Simulation summary

At the HSE06 hybrid DFT level, SrPt (space group Fm-3m) shows a theoretical least direct gap of 0.41 eV and a theoretical band gap with spin-orbit coupling of 0.24 eV. According to r2SCAN meta-GGA, La2AlRhO6 (space group P2_1/c) has a theoretical least direct gap of 2.01 eV.